Calculated properties

[r²SCAN] HfTiSi2 (Pmn2_1), (100) slab, 3.7 Å slab: vacuum work function = 4.2 eV
[GGA-PBE] TiTaSi4 (P2/c), (001) surface, 8.3 Å film: theoretical energy band gap = 0.0 eV